Computed values

Formula	Space group	Functional	Result
In2S2Te	I4_1md	TASK	hole mass (harmonic mean over directions) 2.662 m_e
Cs3RbAuBr3	Amm2	r2SCAN+D4	hole mass (harmonic mean over directions) 3.356 m_e; highest zone-centre vibration of the computed cell 87.53 cm⁻¹; energy of mixing from Cs4AuBr3 and Rb4AuBr3 in the Cmmm structure 4.311 meV/atom
CsYTlInI6	R3	r2SCAN+SOC	hole mass (harmonic mean over directions) 0.888 m_e; energy of mixing from CsYTl2I6 and CsYIn2I6 in the R3 structure -1.008 meV/atom
Ca2Zn3O5	R3m	LDA	hole mass (harmonic mean over directions) 0.963 m_e